DFT results

O5TaV in #63 was studied in r2SCAN+rVV10, where its magnetic moment equals 0.00 μB/atom. Within r²SCAN, Bi3I9La2Te3 in #8 is found to have a magnetic moment of 0.00 μB/atom. Within r²SCAN, AgLiMgSn in #216 is found to have a magnetic moment of 0.00 μB/atom. K2Pb2S3 in #15 was studied in r²SCAN, where its magnetic moment equals 0.00 μB/atom. Within r2SCAN+rVV10, OZr3 in #167 is found to have a magnetic moment of 0.00 μB/atom. Within r2SCAN+rVV10, KMgSiP2 in C2/m is found to have a magnetic moment of 0.00 μB/atom. Within r2SCAN+rVV10, H2IKS in #51 is found to have a magnetic moment of 0.00 μB/atom. Within HSE06, AlGaN2 in #26 is found to have a magnetic moment of 0.00 μB/atom. Ta3O7F in P2/c was studied in r2SCAN+rVV10, where its magnetic moment equals 0.00 μB/atom. Within r2SCAN+rVV10, Sc2Se4Sn in #62 is found to have a magnetic moment of 0.00 μB/atom. Within r²SCAN, Bi3NaNi3Ti2 in #44 is found to have a magnetic moment of 0.00 μB/atom. Within r2SCAN+rVV10, PbSe2Ta in #187 is found to have a magnetic moment of 0.00 μB/atom. Within r²SCAN, Tl2Cu2TiS4 in P42/mcm is found to have a magnetic moment of 0.00 μB/atom. F7Hg2Sb in #12 was studied in r2SCAN+D4, where its magnetic moment equals 0.00 μB/atom. PRe3Si2Zr3 in #189 was studied in r²SCAN, where its magnetic moment equals 0.00 μB/atom. KOCN in Pnma was studied in r²SCAN, where its magnetic moment equals 0.00 μB/atom. HLi2N in #11 was studied in r²SCAN, where its magnetic moment equals 0.00 μB/atom. HN2P in #19 was studied in r2SCAN+rVV10, where its magnetic moment equals 0.00 μB/atom. Within r2SCAN+rVV10, SrSnP2Se6 in P21 is found to have a magnetic moment of 0.00 μB/atom. GeI2La2 in #166 was studied in r2SCAN+D4, where its magnetic moment equals 0.00 μB/atom. LaP2Rh2 in #129 was studied in r²SCAN, where its magnetic moment equals 0.00 μB/atom. Within r2SCAN+rVV10, AgCl4Pr in #143 (remark: 4f moments left out) is found to have a magnetic moment of 0.00 μB/atom. Within r2SCAN+rVV10, AuRbS in #63 is found to have a magnetic moment of 0.00 μB/atom. Ga4GeSiTe2 in #112 was studied in r²SCAN, where its magnetic moment equals 0.00 μB/atom. Within r2SCAN+rVV10, F6Hg2KNa in #146 is found to have a magnetic moment of 0.00 μB/atom. B2CPt2Y in #139 was studied in PBE, where its magnetic moment equals 0.00 μB/atom. Within r²SCAN, K3PS3 in #160 is found to have a magnetic moment of 0.00 μB/atom. Within r²SCAN, Al2Bi2O7Sr in #139 is found to have a magnetic moment of 0.00 μB/atom. Within r²SCAN, Ba3Lu2MoO9 in P-3m1 is found to have a magnetic moment of 0.00 μB/atom. AlCa2Rh in #160 was studied in r²SCAN, where its magnetic moment equals 0.00 μB/atom. I2PZr2 in #164 was studied in r2SCAN+rVV10, where its magnetic moment equals 0.00 μB/atom. Within r²SCAN, BCuIr in #43 is found to have a magnetic moment of 0.00 μB/atom.